DFT-HSE06 gives monoclinic C14H18Cl2N2O2Ti (Cc, No. 9) a calculated band gap of 4.49 eV.
DFT-HSE06 gives monoclinic Li2Al(CO3)(PO4) (P2_1/m, No. 11) a calculated band gap of 7.74 eV.
DFT-HSE06 predicts that triclinic CoV3O8 (P1, No. 1) has a calculated band gap of 2.21 eV.
DFT-r2SCAN gives ZrIrPdGa (F-43m) a calculated band gap of 0.00 eV.
DFT-r2SCAN predicts that tetragonal Ca2Zn4Ga3Sn (P-4m2, No. 115) has a calculated band gap of 0.00 eV.
DFT-HSE06 gives Rb2MnInBr6 (Fm-3m) a calculated band gap of 0.00 eV.
DFT-HSE06 predicts that rhombohedral Mg3Sn(CO3)4 (R32, No. 155) has a calculated band gap of 5.20 eV.
DFT-r2SCAN predicts that tetragonal Zr6IrPd (I4/mmm, No. 139) has a calculated band gap of 0.00 eV.
r2SCAN+rVV10 predicts that monoclinic HgCd5Br12 (C2/m, No. 12) has a calculated band gap of 2.84 eV.
DFT-HSE06 gives SnGe3Te4 (R3m) a calculated band gap of 0.22 eV.
DFT-HSE06 predicts that tetragonal Pd2InBi (P4/mmm, No. 123) has a calculated band gap of 0.00 eV.
DFT-HSE06 predicts that Rb2NaLaCl6 (P21/c) has a calculated band gap of 6.81 eV.
r2SCAN+rVV10 predicts that triclinic SeICl (P1, No. 1) has a calculated band gap of 1.08 eV.
DFT-r2SCAN gives rhombohedral La2Ni2Zn15 (R-3m, No. 166) a calculated band gap of 0.00 eV.
DFT-HSE06 gives rhombohedral TlAcSeS (R3m, No. 160) a calculated band gap of 2.61 eV.
DFT-HSE06 predicts that monoclinic K2U2SnTe6 (C2/m, No. 12) has a calculated band gap of 1.39 eV.